Simulation summary

Calculations on Sc2Se2S (C2/m) with derived from AMSET without the carriers' screening of phonons (r²SCAN's bands fitted to HSE06's, with spin-orbit coupling), and from the phonons' Boltzmann equation (r²SCAN) yield a dimensionless figure of merit at 600 K, optimised over electron concentration, with the phonon thermal conductivity scaled from 300 K of 0.271.

Calculations on HgMgTe2 (I-42d) (temperature: 300) with derived from AMSET without the carriers' screening of phonons (r²SCAN's bands fitted to HSE06's, with spin-orbit coupling), and from the phonons' Boltzmann equation (r²SCAN+rVV10) yield a dimensionless figure of merit at 600 K, optimised over electron concentration, with the phonon thermal conductivity scaled from 300 K of 0.414.

Calculations on pyrite-type CdSe2 with derived from AMSET without the carriers' screening of phonons (r²SCAN's bands fitted to HSE06's, with spin-orbit coupling), and from the phonons' Boltzmann equation (r²SCAN+rVV10) yield a dimensionless figure of merit at 600 K, optimised over electron concentration, with the phonon thermal conductivity scaled from 300 K of 0.76.

Calculations on CdBeSi2As4 (I-4) with derived from AMSET without the carriers' screening of phonons (r²SCAN's bands fitted to HSE06's, with spin-orbit coupling), and from the phonons' Boltzmann equation (r²SCAN) yield a dimensionless figure of merit at 600 K, optimised over electron concentration, with the phonon thermal conductivity scaled from 300 K of 0.412.

Calculations on Rb2SiAs2 (Ibam) with derived from AMSET without the carriers' screening of phonons (r²SCAN's bands fitted to HSE06's, with spin-orbit coupling), and from the phonons' Boltzmann equation (r²SCAN+rVV10) yield a dimensionless figure of merit at 600 K, optimised over electron concentration, with the phonon thermal conductivity scaled from 300 K of 0.419.

With derived from AMSET without the carriers' screening of phonons (r²SCAN's bands fitted to HSE06's, with spin-orbit coupling), and from the phonons' Boltzmann equation (r²SCAN), we obtain for zinc-blende AlAs (F-43m) a dimensionless figure of merit at 600 K, optimised over electron concentration, with the phonon thermal conductivity scaled from 300 K of 0.0351.

Calculations on AlHg2AgTe4 (I-42m) with derived from AMSET without the carriers' screening of phonons (r²SCAN's bands fitted to HSE06's, with spin-orbit coupling), and from the phonons' Boltzmann equation (r²SCAN+rVV10) yield a dimensionless figure of merit at 600 K, optimised over electron concentration, with the phonon thermal conductivity scaled from 300 K of 0.57.

Calculations on BeAg2GeSe4 (I-4) with derived from AMSET without the carriers' screening of phonons (r²SCAN's bands fitted to HSE06's, with spin-orbit coupling), and from the phonons' Boltzmann equation (r²SCAN) yield a dimensionless figure of merit at 600 K, optimised over electron concentration, with the phonon thermal conductivity scaled from 300 K of 0.58.